single palladium solute atom on a substitutional site 2.1 Å below the (0001) surface of ruthenium / RPBE on rescaled rev-vdW-DF2 geometries (remark: the same calculation in rev-vdW-DF2 missed its lab check on pure metals) / substitution energy of Pd for Ru relative to bulk Pd and bulk Ru: 0.79 eV / energy of segregation from the corresponding site 4.2 Å deep to this site (negative if favorable): 0.32 eV
zinc-blende BP in F-43m, interstitial Li, in the growth that favours it most, with chemical potentials relative to the elements of -0.83 eV for Li / r2SCAN with HSE06 band edges + a hydrogenic model with r2SCAN's band mass (remark: a lower state may be missing; not checked against measurements) / charge-state 0 formation energy (E_F at the VB maximum): 2.93 eV
amorphous SiO₂ with 4.1 Si-CH₃ groups/nm², O atom (bonded to O and Si of the surface) of adsorbed atomic O, adsorption density 0.69 nm⁻² / PBEsol ΔSCF on r2SCAN+rVV10 geometries (remark: its lab check passed, but had no case like this; one small patch, and a learned potential made the glass; at best metastable, as a reacted form is lower; a bond of the surface opens; less sure, as electrons probably drifted into a level that the hole pulls down) / binding energy E_b of the oxygen 1s level with respect to the vacuum level of the surface without adsorbates (calibrated to one measured line): 538.17 eV / O 1s binding energy shift relative to the substrate peak: 0.86 eV
gas-phase dissociative electron attachment e⁻ + Sn(OH)(acac) → Sn(OH) + acac⁻, acac: acetylacetonato / B2GP-PLYP-D3(BJ)//ωB97X-D3(BJ) (remark: not checked against measurements) / minimum energy thermochemically required for the reaction at 0 K: 1.25 eV
O-vacancy defect near the interface of an amorphous HfO₂ film on amorphous SiO₂, 2.0 Å into the amorphous HfO2 from interface 1, total charge 0, reaction: among the atoms of the O vacancy + H2, a step that breaks Hf-H, Hf-O, Hf-H, Hf-O, Hf-O and Hf-H and forms Hf-O, Hf-H, Hf-O, Hf-O, Hf-O, Hf-O, Hf-H, Hf-H and O-Si / r2SCAN+rVV10 (remark: one path at one site in one model; may include a change elsewhere in the stack; the start was held apart, and is no minimum; the start differs between HSE06 and r2SCAN; not checked against measurements) / E_FS − E_IS: -1.15 eV
Ti-doped monoclinic ZrO₂ (P21/c) with 6.25% of cation sites substituted, epitaxially strained to the (001) plane of the polar phase at +3% biaxial strain, in its own lowest-energy orientation, single Zr₃₀Ti₂O₆₄ SQS / HSE06 on r2SCAN+rVV10 geometries (remark: not checked against measurements) / total energy difference with respect to the Pca2_1 ferroelectric film: -112.3 meV per formula unit
β-silicon nitride, oxygen interstitial complexed with a hydrogen interstitial, charge 0, spin 1/2, about C1 symmetry, nucleus: O with 1 H at 0.97 Å, part of the defect and with the most spin / r2SCAN on HSE06 geometries (remark: this charge is never the stable one) / C_Q(¹⁷O): 10.3 MHz / integrated spin magnetization in the atom's Voronoi volume: 0.561 electrons
amorphous InGaZnO4, O atom (bonded to 1 In, 1 Ga and 1 Zn; 2.97 Å from the defect) at an O vacancy holding one H (charge -1; as H on metal; the missing O was bonded to 2 Ga and 2 Zn; nearest metals Zn at 2.0 Å, Ga at 2.0 Å, Zn at 2.0 Å, Ga at 2.4 Å and Zn at 3.3 Å) / HSE06 on r2SCAN geometries (remark: such values missed their lab check; a learned potential made the glass; metals trap two of the electrons, and in HSE06 such forms are almost never as stable as charge +1) / ¹⁷O C_Q: 5.09 MHz
H-covered Si(001)-2×1, neutral Pb atom on Si's site, 2.36 nm² cell / r2SCAN+rVV10 (remark: this method missed its lab check) / segregation energy from the ninth atomic layer to the sixth atomic layer (negative if favourable): -0.02 eV
bare W(110), tetrakis(ethylmethylamido)hafnium adsorbed on a full inhibitor layer of butanal (bound by butanal → C4H7O* + ½ H2; 4.0 per nm²), 1.48 nm² cell / r2SCAN+rVV10 (remark: not checked against measurements) / adsorption energy for molecular (undissociated) adsorption, negative if favorable: -0.75 eV
Sc–Cu pair (neutral atoms, isolated), lowest-energy electronic solution found, vs. two non-interacting atoms / scalar-relativistic Hartree-Fock (remark: not checked against measurements) / interatomic potential at 0.5 Å: 1101.6 eV / interatomic potential at 0.6 Å: 567.5 eV / interatomic potential at 0.7 Å: 315.4 eV / interatomic potential at 0.8 Å: 188.3 eV / interatomic potential at 0.9 Å: 118.2 eV / interatomic potential at 1 Å: 75.89 eV
CF₃C(O)CC(O)CF₂O* → CF₂C(O)CC(CF₃)O* + O* on Cu(111) / rev-vdW-DF2 (remark: not checked against measurements) / reaction energy for separately adsorbed reactants and products: 1.18 eV